Simulation summary

According to PBE, KNaTeO3 (space group P3) has an electron effective mass m* of 1.36 m_0. At the LDA level, a neutral indium antisite on the gallium site (InGa) (site 7 of 7) in trigonal ordered In0.125Ga0.875N (space group No. 156) (48 atoms per supercell) shows a mean radial displacement of the defect's first coordination shell (positive outward) of 0.156 Å and a largest displacement of a host atom of 0.160 Å. At the r²SCAN+D3(BJ) level, a nanosheet of trigonal TiSTe (space group No. 156) (1 layer thick) shows a WF of 5.08 eV. According to HSE06@PBE, a (11-20)-cut slab of LiInS2 (thickness ≈ 8 Å, indices referred to the ordered cell, Te substituted for the outermost S) has a theoretical bandgap of 2.80 eV. At the RPBE level, CsYCdTe3 (space group Cmcm) (remark: doubtful: it includes the strain energy of another functional's geometry) shows an E_f of -1.12 eV/atom. According to SevenNet-l3i5 (machine-learned potential), a neutral tantalum antisite on the zirconium site (TaZr) in hexagonal ZrTaN2 (space group No. 187) (36-atom host supercell, chemical potentials taken from the elemental phases) has a ΔE_f of 1.35 eV. At the r²SCAN+D3(BJ) level, lithium-site zinc (ZnLi) in orthorhombic Li2Se (space group No. 71) (6.25% Zn doping, +0.5% biaxial strain in the (110) plane) (remark: doubtful) shows a total spin moment m_s of the cell of 0.188 μB and a maximum spin magnetic moment on a single atom of 0.044 μB. At the rev-vdW-DF2 level, Hf substituting for Sc in Sc4Ir7Si6 (space group Im-3m) (1 in 8) shows a density of states within about 0.4 eV of the Fermi energy of 0.422 states/eV per atom. At the LDA level, a sheet of Mo2V2Se3Te5 (space group Pm) (2 layers) shows a density of states within about 0.2 eV of the Fermi energy of 0.505 states/eV per atom. According to PET-OMAD-S (machine-learned potential), trigonal SnGe2Se2Te (space group No. 156) (remark: without LO-TO splitting) has a highest Γ-point phonon frequency of 171 cm^-1. According to PBEsol, a neutral Fe vacancy (site 2 of 3) in InFe3O6 (space group R3) (40-atom cell) has a mean radial displacement of the defect's first coordination shell (positive outward) of 0.195 Å and a largest displacement of a host atom of 0.257 Å. According to PBEsol, the trigonal GaAlAsSb(11-20) surface (space group No. 156) (4.2 Å thick layer) has an E_vac − E_VBM of 5.43 eV.